Calculated properties

non-crystalline In–Ga–Zn oxide with [In]:[Ga]:[Zn] = 1:2:1, H on metal at an O vacancy holding two H (charge +2) | LAK on r2SCAN geometries (remark: such values missed their lab check, which had only other elements; a learned potential made the glass; some sites include a lasting rearrangement of the glass) | ²H C_Q magnitude (mean of 8 sites): 0.062 MHz | lowest absolute value of C_Q(²H) across 8 sites: 0.035 MHz | largest absolute ²H quadrupole coupling constant C_Q among 8 sites: 0.082 MHz | site-to-site variation in the absolute ²H quadrupole coupling constant C_Q (1σ, 8 sites): 0.017 MHz
amorphous indium zinc oxide with an atomic In:Zn ratio of 1:1, H on metal at an O vacancy holding one H (charge -1; with two electrons trapped on metals) | DFT (r2SCAN) (remark: such values missed their lab check, which had only other elements; a learned potential made the glass; most sites may ionize in a larger cell; some sites aren't minima in HSE06; most sites are probably less stable than at charge +1) | ²H C_Q magnitude (mean of 18 sites): 0.056 MHz | lowest absolute value of C_Q(²H) across 18 sites: 0.033 MHz | largest absolute ²H quadrupole coupling constant C_Q among 18 sites: 0.073 MHz | site-to-site variation in the absolute ²H quadrupole coupling constant C_Q (1σ, 18 sites): 0.013 MHz | mean abs(C_Q) of ²H over 3 sites coordinated by 2 In: 0.064 MHz | ²H quadrupole coupling constant magnitude C_Q averaged over the 4 sites where the ²H bonds to 1 In and 1 Zn: 0.058 MHz
amorphous In-Ga oxide (In:Ga = 1:2), H on metal at an O vacancy holding one H (charge -1; with two electrons trapped on metals) | LAK on r2SCAN geometries (remark: such values missed their lab check, which had only other elements; a learned potential made the glass; some sites may ionize in a larger cell; some sites aren't minima in HSE06; some sites include a lasting rearrangement of the glass; most sites are probably less stable than at charge +1) | mean abs(C_Q) of ²H over 3 sites coordinated by 2 In: 0.059 MHz | ²H quadrupole coupling constant magnitude C_Q averaged over the 7 sites where the ²H bonds to 1 In and 1 Ga: 0.071 MHz
non-crystalline In–Ga–Zn oxide with [In]:[Ga]:[Zn] = 3:2:1, H on metal at an O vacancy holding one H (charge -1; with two electrons trapped on metals) | HSE06 on r2SCAN geometries (remark: such values missed their lab check, which had only other elements; a learned potential made the glass; most sites may ionize in a larger cell; some sites include a lasting rearrangement of the glass; most sites are probably less stable than at charge +1) | ²H C_Q magnitude (mean of 32 sites): 0.066 MHz | lowest absolute value of C_Q(²H) across 32 sites: 0.024 MHz | largest absolute ²H quadrupole coupling constant C_Q among 32 sites: 0.105 MHz | site-to-site variation in the absolute ²H quadrupole coupling constant C_Q (1σ, 32 sites): 0.016 MHz | mean abs(C_Q) of ²H over 3 sites coordinated by 2 Ga: 0.070 MHz | ²H quadrupole coupling constant magnitude C_Q averaged over the 7 sites where the ²H bonds to 1 Ga and 1 Zn: 0.079 MHz
a-InGaZnO$_4$ cooled at a rate of 3 × 10¹² K/s, H on metal at interstitial H (charge -1) | LAK on r2SCAN geometries (remark: such values missed their lab check, which had only other elements; a learned potential made the glass; most sites include a lasting rearrangement of the glass; most sites probably have a lower form) | ²H quadrupole coupling constant magnitude C_Q averaged over the 4 sites where the ²H bonds to 1 In and 1 Ga: 0.053 MHz
non-crystalline In–Ga–Zn oxide with [In]:[Ga]:[Zn] = 5:1:6, hydroxyl's H at interstitial H (charge -1; with two electrons trapped on metals) | LAK on r2SCAN geometries (remark: such values missed their lab check, which had only other elements; a learned potential made the glass; most sites may ionize in a larger cell; some sites aren't minima in HSE06; most sites include a lasting rearrangement of the glass; most sites are probably less stable than at charge +1) | ²H C_Q magnitude (mean of 31 sites): 0.245 MHz | lowest absolute value of C_Q(²H) across 31 sites: 0.149 MHz | largest absolute ²H quadrupole coupling constant C_Q among 31 sites: 0.296 MHz | site-to-site variation in the absolute ²H quadrupole coupling constant C_Q (1σ, 31 sites): 0.042 MHz | average absolute value of C_Q(²H) across the 6 O–H sites whose O has 2 In and 1 Zn bonded neighbors: 0.234 MHz | size of the quadrupole coupling C_Q of ²H (mean over the 4 sites where its O is bonded to 1 In, 1 Ga and 1 Zn): 0.258 MHz
non-crystalline In–Ga–Zn oxide with [In]:[Ga]:[Zn] = 2:1:2, H on metal at an O vacancy holding one H (charge -1; with two electrons trapped on metals) | LAK on r2SCAN geometries (remark: such values missed their lab check, which had only other elements; a learned potential made the glass; most sites may ionize in a larger cell; some sites aren't minima in HSE06; some sites include a lasting rearrangement of the glass; most sites are probably less stable than at charge +1) | ²H quadrupole coupling constant magnitude C_Q averaged over the 5 sites where the ²H bonds to 2 In and 1 Zn: 0.048 MHz | mean abs(C_Q) of ²H over 3 sites coordinated by 2 Zn: 0.064 MHz
amorphous indium zinc oxide with an atomic In:Zn ratio of 1:3, H on metal at an O vacancy holding one H (charge -1; with two electrons trapped on metals) | HSE06 on r2SCAN geometries (remark: such values missed their lab check, which had only other elements; a learned potential made the glass; most sites may ionize in a larger cell; some sites aren't minima in HSE06; some sites include a lasting rearrangement of the glass; most sites are probably less stable than at charge +1) | ²H C_Q magnitude (mean of 27 sites): 0.065 MHz | lowest absolute value of C_Q(²H) across 27 sites: 0.032 MHz | largest absolute ²H quadrupole coupling constant C_Q among 27 sites: 0.095 MHz | site-to-site variation in the absolute ²H quadrupole coupling constant C_Q (1σ, 27 sites): 0.014 MHz | ²H quadrupole coupling constant magnitude C_Q averaged over the 7 sites where the ²H bonds to 1 In and 1 Zn: 0.067 MHz | mean abs(C_Q) of ²H over 15 sites coordinated by 2 Zn: 0.063 MHz
amorphous In-Ga-Zn oxide (In:Ga:Zn = 3:1:1), H on metal at an O vacancy holding two H (charge +2) | DFT (r2SCAN) (remark: such values missed their lab check, which had only other elements; a learned potential made the glass; some sites include a lasting rearrangement of the glass) | ²H C_Q magnitude (mean of 8 sites): 0.053 MHz | lowest absolute value of C_Q(²H) across 8 sites: 0.030 MHz | largest absolute ²H quadrupole coupling constant C_Q among 8 sites: 0.072 MHz | site-to-site variation in the absolute ²H quadrupole coupling constant C_Q (1σ, 8 sites): 0.016 MHz
amorphous indium gallium oxide with an atomic In:Ga ratio of 1:5, hydroxyl's H at interstitial H (charge +1) | LAK on r2SCAN geometries (remark: such values missed their lab check, which had only other elements; a learned potential made the glass; some sites include a lasting rearrangement of the glass) | ²H C_Q magnitude (mean of 32 sites): 0.223 MHz | lowest absolute value of C_Q(²H) across 32 sites: 0.111 MHz | largest absolute ²H quadrupole coupling constant C_Q among 32 sites: 0.291 MHz | site-to-site variation in the absolute ²H quadrupole coupling constant C_Q (1σ, 32 sites): 0.050 MHz | mean abs(C_Q) of ²H over 14 sites where the attached O is coordinated by 2 Ga: 0.228 MHz | average absolute value of C_Q(²H) across the 5 O–H sites whose O has 2 In and 1 Ga bonded neighbors: 0.253 MHz
amorphous In-Ga-Zn oxide (In:Ga:Zn = 10:1:1), H on metal at an O vacancy holding two H (charge +2) | DFT (r2SCAN) (remark: such values missed their lab check, which had only other elements; a learned potential made the glass; some sites include a lasting rearrangement of the glass) | ²H C_Q magnitude (mean of 7 sites): 0.053 MHz | lowest absolute value of C_Q(²H) across 7 sites: 0.021 MHz | largest absolute ²H quadrupole coupling constant C_Q among 7 sites: 0.074 MHz | site-to-site variation in the absolute ²H quadrupole coupling constant C_Q (1σ, 7 sites): 0.020 MHz